First-principles data

crystal	space group	system	method	distance between Pd and its nearest neighbor S in the +2 charge state [Å]	distance between Pd and its nearest neighbor S in the +1 charge state [Å]	distance between Pd and its nearest neighbor S in the 0 charge state [Å]
wurtzite cadmium(II) sulfide	P63mc, No. 186	Pd in an interstitial position (Pd_i)	DFT-HSE06	2.66	2.33	2.49